Computed values

r2SCAN+D3(BJ) predicts that C16H22Se8 [P-1] (remark: doubtful) has a static k value of 5.

PBEsol predicts that Al5PAs2Sb2 [I-4m2] (remark: doubtful) has a static k value of 13.

PBEsol gives SrLa2S2F4 [I4/mmm] a static k value of 14.

PBEsol predicts that LiZn2AlSe4 [I-4] has a static k value of 9.